Crystal; Symmetry; System; Method; Remark; Result
tetragonal BaMgZrSe4; P4/nbm; (001)-plane biaxial strain: +2.4%, cell clamped out of plane; r²SCAN; -; "wavenumber of the lowest-lying optical phonon at the Brillouin zone centre (negative if imaginary) 36.90 cm⁻¹; mean electronic dielectric constant ε∞ 4.458; orientationally averaged refractive index in the long-wavelength limit 2.111; optical anisotropy Δn (ne − no) -0.030"
Ti3Ni; Pm-3n; -; PBEsol+DMFT; -; calculated E_gap 0.0 eV
cesium silver bismuth chloride double perovskite; -; (001) plane strained biaxially by -1.6%; r²SCAN; -; "E_strained − E_unstrained 2.745 meV/atom; average in-plane stress (σxx + σyy)/2 (tensile > 0) -0.921 GPa"
HfSn2SiO8; I-4m2; -; r²SCAN; -; calculated E_gap 3.1 eV
rhombohedral ZnHgTi2O6; R3; under uniaxial strain of +2.4% in the [0001] direction, other dimensions fixed; SCAN+rVV10; -; "E_strained − E_unstrained 3.813 meV/atom; uniaxial stress σ (positive in tension) 4.885 GPa"
Sr4NiPtCu2P4; Imm2; -1% biaxial strain in the (001) plane; MACE-MPA-0 (machine-learned potential); -; mean atomic volume 21 Å3/atom
hexagonal Sr3InPO3; P6_3/mmc; -; r²SCAN+D4; -; mean atomic volume 24 Å3/atom
monoclinic GaSCl; P2_1/m; -; optPBE-vdW; -; wavenumber of the lowest-lying optical phonon at the Brillouin zone centre (negative if imaginary) 66.80 cm⁻¹
Mg2GaPN4; Pmn21; +1.6% biaxial strain in the (001) plane, other dimensions held; r²SCAN+D3(BJ); -; calculated E_gap 3.0 eV
tetragonal Pt5SiAs; P4/mmm; lattice fixed to that of Ni5SiAs; HSE; -; D(E) averaged from about 0.2 eV below to about 0.2 eV above EF 0.276 states/eV per atom
LaAgCdSb2; P3m1; at 4 GPa; HSE; -; calculated E_gap 0.4 eV
orthorhombic VTaO4; F222; -; GGA-PBEsol; not the ground state; calculated E_gap 0.0 eV
trigonal SrZrP2O8; P-3m1; -; HSE; -; "density ρ 3.599 g/cm^3; mean nearest-neighbour (NN) spacing 1.672 Å; length of lattice vector a 5.242 Å; lattice constant c 7.151 Å; mean distance d_avg of the 12 nearest atoms from the Sr site 2.899 Å"
orthorhombic Ni2Ta4S7O5; Amm2; -; r²SCAN; doubtful; spin polarisation in the vicinity of the Fermi level 12.62 %
Li2TaNbO6; P1; -; GGA-PBEsol; -; E_f -2.7 eV atom⁻¹
cubic ordered Ba0.25Sr0.75O; Pm-3m; at a pressure of 4 GPa; GLLB-SC; -; calculated E_gap 5.2 eV